crystal & system & theory & remark & net growth per cycle (GPC) of Ir at 100 °C [atoms/nm²] & net growth per cycle (GPC) of Ir at 200 °C [atoms/nm²] \\
\hline
thermal ALD of Ir on Ir(211) using IrF6 and H2O & doses: 10 Pa for 2 s then 100 Pa for 10 s, with 5 s purges & a mean-field microkinetic model on r2SCAN+rVV10//rev-vdW-DF2 (worse than guessing on published processes) & this model missed its lab check; every site acts as a step edge in the model; saturation is unsure, as dense layers rebuild the surface; no growth of Ir, with solid IrO2 favoured; that may be false, as this functional puts deposition too far uphill & 0.00 & 0.00 \\